Mn-doped Σ9 (221)[1-10] symmetric tilt grain boundary of fcc Cu (area per solute atom of 0.77 nm²) was studied in r2SCAN (remark: only its sign was checked against measurements), where its Rice-Wang change in the work of separation per solute atom (negative if embrittling) (solute left where the cleavage finds it) equals 0.01 eV and its change in the work of separation per area (solute left where the cleavage finds it) equals 0.00 J/m².
Within PBEsol, Cl at the Σ5 (001) twist GB in fcc Ir (area per solute atom of 0.74 nm²) (remark: only its sign in r2SCAN was checked against measurements) is found to have a Rice-Wang change in the work of separation per solute atom (negative if embrittling) (solute at its most stable site on either fracture surface) of -4.43 eV.
W at the Σ11 (332)[1-10] STGB in bcc Mo (area per solute atom of 0.93 nm²) was studied in r2SCAN (remark: only its sign was checked against measurements), where its Rice-Wang change in the work of separation per solute atom (negative if embrittling) (solute at its most stable site on either fracture surface) equals 0.00 eV and its change in the work of separation per area (solute at its most stable site on either fracture surface) equals 0.00 J/m².
N impurity at the (11-24) symmetric tilt boundary with [1-100] tilt axis in hexagonal close-packed Ru (area per solute atom of 0.65 nm²) was studied in RPBE (remark: only its sign in r2SCAN was checked against measurements), where its Rice-Wang change in the work of separation per solute atom (negative if embrittling) (solute left where the cleavage finds it) equals -1.11 eV.
Within r2SCAN, titanium substituting for copper at the (211) twin boundary in θ-CuAl$_{2}$ (area per solute atom of 0.74 nm²) (remark: not checked against measurements; a lower, rearranged form isn't counted) is found to have a Rice-Wang change in the work of separation per solute atom (negative if embrittling) (solute at its most stable site on either fracture surface) of -0.32 eV, a change in the work of separation per area (solute at its most stable site on either fracture surface) of -0.07 J/m² and a free-surface segregation energy from a substitutional site in bulk CuAl2 (negative if bound) (solute at its most stable site on either fracture surface) of -1.05 eV.
NiSi (MnP prototype), (111) twin boundary, F interstitial (area per solute atom of 1.14 nm²) was studied in PBEsol (remark: not checked against measurements; the cut leaves faces that lie above the crystal's plain ones), where its Rice-Wang change in the work of separation per solute atom (negative if embrittling) (solute at its most stable site on either fracture surface) equals -3.79 eV.
interfacial Mn in the Cu(111)/N-TiN(111) coincidence interface (N-terminated TiN) (A = 0.66 nm² per solute, coincidence lattice of 4:3 surface meshes, azimuthal rotation 30°, TiN strained by -2.4% and -2.4%) was studied in RPBE (remark: the same calculation in r2SCAN missed its lab check; an idealized interface, with no sites tried inside the TiN), where its Rice-Wang change in the work of separation per solute atom (negative if embrittling) (solute on the TiN fracture surface) equals -0.33 eV.
Within RPBE, W at the coincidence boundary between Mo (001) and TiN (001) (A = 0.79 nm² per solute, coincidence lattice of 8:9 surface meshes, azimuthal rotation 45°, TiN strained by -0.7% and -0.7%) (remark: the same calculation in r2SCAN missed its lab check; an idealized interface, with no sites tried inside the TiN) is found to have a Rice-Wang change in the work of separation per solute atom (negative if embrittling) (solute on the TiN fracture surface) of 4.78 eV.